DFT results

According to r2SCAN, ZnAuPdMg in F-43m has a formation energy of -0.54 eV/atom.